First-principles data

## HfNb2S8Sn in P3m1, neutral S monovacancy (site 2 of 8), 48-atom host supercell
DFT (LDA) results
DOS near E_F (about ±0.4 eV): 0.430 states/eV per atom

## ordered In0.2Al0.8N in R3m, neutral N monovacancy (site 1 of 5), pure-element reservoirs, 40-atom supercell
DFT (PBEsol) results
defect formation energy: 1.46 eV

## SnSiO4 in Cmmm, (010) surface, 6.5 Å film
PET-MAD-S 1.6 (machine-learned potential) results
surface formation energy: 1.17 J m⁻²

## C3N5Zr8 in Cm, O substituting for N (site 2 of 5), 20% O doping
DFT (PBEsol) results
DOS near E_F (about ±0.4 eV): 0.275 states/eV per atom

## Al2CS(11-20) in R3m, t_film = 5.1 Å
DFT (PBE) results
WF: 3.53 eV

## ordered Cd0.5Hg0.5Te(11-20) in P3m1, t_film = 6.9 Å
DFT (LDA) results
conduction band minimum below the vacuum level: 4.23 eV

## Al4TeSSe2 in P3m1
hybrid DFT (HSE06) results
theoretical electronic band gap: 1.19 eV

## LaB6 (lanthanum hexaboride) in Pm-3m, neutral interstitial C atom, 28-atom host supercell
DFT (PBEsol) results
DOS near E_F (about ±0.4 eV): 0.121 states/eV per atom